P6_3mc AlN with a substitutional Se_N concentration of 6.7×10²⁰ cm⁻³ (1.39% of N sites), periodic array of neutral dopants, at the undoped r2SCAN lattice, site symmetry m, no spin-orbit coupling | r²SCAN (remark: not checked against measurements; one dopant per cell can't show mixed charge states) | number of free carriers per dopant in the host's bands 0.00
MgZnO₂ (Pmc21) with 12.5% of the Zn sites occupied by Ge (2.6×10²¹ cm⁻³), ordered alloy, periodic array of neutral dopants, at the undoped r2SCAN lattice, site symmetry m, no spin-orbit coupling | r²SCAN (remark: not checked against measurements; the host is distorted throughout the cell; another form is close in energy, and other methods may prefer it; one dopant per cell can't show mixed charge states) | number of free carriers per dopant in the host's bands 0.00
GaN (P63mc) with In on 2.78% of the Ga sites (1.2×10²¹ cm⁻³), periodic array of neutral dopants, at the undoped r2SCAN lattice, no spin-orbit coupling | LAK on r2SCAN geometries (remark: not checked against measurements) | number of free carriers per dopant in the host's bands 0.00
4H-SiC (P63mc) doped with 7.6×10²⁰ cm⁻³ V (1.56% of the Si sublattice), periodic array of neutral dopants, site beside 4 C (quasi-cubic), at the undoped r2SCAN lattice, site symmetry m, no spin-orbit coupling | r²SCAN (remark: not checked against measurements; another form is close in energy, and other methods may prefer it; one dopant per cell can't show mixed charge states) | number of free carriers per dopant in the host's bands 0.00
2H-stacked WSe₂ (P63/mmc) in which rhenium substitutes for 2% of the tungsten atoms (impurity density 3.2×10²⁰ cm⁻³), bulk layered crystal, periodic array of neutral dopants, at the undoped r2SCAN+rVV10 lattice, site symmetry mm2, no spin-orbit coupling | r2SCAN on r2SCAN+rVV10 geometries (remark: not checked against measurements; another form is close in energy, and other methods may prefer it; one dopant per cell can't show mixed charge states) | number of free carriers per dopant in the host's bands 0.00
bulk AlN (P63mc) in which selenium occupies 6.25% of the nitrogen positions (impurity density 3.0×10²¹ cm⁻³), periodic array of neutral dopants, at the undoped r2SCAN lattice, no spin-orbit coupling | r²SCAN (remark: not checked against measurements; the structure may be peculiar to so small a cell; one dopant per cell can't show mixed charge states) | number of free carriers per dopant in the host's bands 0.00
4H-SiC (P63mc) doped with 3.8×10²⁰ cm⁻³ In (0.781% of the C sublattice), periodic array of neutral dopants, site beside 4 Si (hexagonal), at the undoped r2SCAN lattice, site symmetry 3m, no spin-orbit coupling | TASK on r2SCAN geometries (remark: not checked against measurements; another form is close in energy, and other methods may prefer it; one dopant per cell can't show mixed charge states) | number of free carriers per dopant in the host's bands 0.00
InAs (F-43m) with N on 6.25% of the As sites (1.1×10²¹ cm⁻³), periodic array of neutral dopants, at the undoped r2SCAN+rVV10 lattice, no spin-orbit coupling | TASK on r2SCAN geometries (remark: not checked against measurements) | number of free carriers per dopant in the host's bands 0.00
In₂O₃ (Ia-3) doped with arsenic to 9.5×10²⁰ cm⁻³ (3.12% of the indium sites), periodic array of neutral dopants, site beside 6 O, at the undoped r2SCAN lattice, site symmetry 1, no spin-orbit coupling | r²SCAN (remark: not checked against measurements; another form is close in energy, and other methods may prefer it; one dopant per cell can't show mixed charge states) | number of free carriers per dopant in the host's bands 0.00
MgZnO2 (Pmc21) with Nb on 12.5% of the Zn sites (2.6×10²¹ cm⁻³), ordered alloy, periodic array of neutral dopants, at the undoped r2SCAN lattice, site symmetry m, no spin-orbit coupling | HSE06 on r2SCAN geometries (remark: not checked against measurements; the host is distorted throughout the cell; another form is close in energy, and other methods may prefer it; one dopant per cell can't show mixed charge states) | number of free carriers per dopant in the host's bands 0.00
3C-SiC (F-43m) containing 1.5×10²¹ cm⁻³ of substitutional Ti_Si (3.12% of the Si sublattice), periodic array of neutral dopants, at the undoped r2SCAN lattice, no spin-orbit coupling | HSE06 on r2SCAN geometries (remark: not checked against measurements) | number of free carriers per dopant in the host's bands 0.00 | computed band gap of the undoped host 2.223 eV | computed gap between the doped cell's filled and empty bands (at the sampled k-points) 2.325 eV
3C-SiC (F-43m) containing 3.0×10²¹ cm⁻³ of substitutional Zn_C (6.25% of the C sublattice), periodic array of neutral dopants, at the undoped r2SCAN lattice, no spin-orbit coupling | TASK on r2SCAN geometries (remark: not checked against measurements; one dopant per cell can't show mixed charge states) | number of free carriers per dopant in the host's bands 0.00
bulk GaN (P63mc) in which antimony occupies 6.25% of the nitrogen positions (impurity density 2.7×10²¹ cm⁻³), periodic array of neutral dopants, at the undoped r2SCAN lattice, no spin-orbit coupling | LAK on r2SCAN geometries (remark: not checked against measurements) | number of free carriers per dopant in the host's bands 0.00
heavily thallium-doped 3C-SiC (F-43m) with 1.56% carbon-site substitution (7.6×10²⁰ cm⁻³), periodic array of neutral dopants, at the undoped r2SCAN lattice, no spin-orbit coupling | TASK on r2SCAN geometries (remark: not checked against measurements; one dopant per cell can't show mixed charge states) | number of free carriers per dopant in the host's bands 0.00
substitutionally As-doped HfS₂ (P-3m1, 2.08% of S sites, 6.2×10²⁰ cm⁻³), bulk layered crystal, periodic array of neutral dopants, at the undoped r2SCAN+rVV10 lattice, no spin-orbit coupling | LAK on r2SCAN+rVV10 geometries (remark: not checked against measurements; one dopant per cell can't show mixed charge states) | number of free carriers per dopant in the host's bands 0.00
3C-SiC (F-43m) containing 1.5×10²¹ cm⁻³ of substitutional Ti_C (3.12% of the C sublattice), periodic array of neutral dopants, at the undoped r2SCAN lattice, site symmetry 3m, no spin-orbit coupling | TASK on r2SCAN geometries (remark: not checked against measurements) | number of free carriers per dopant in the host's bands 0.00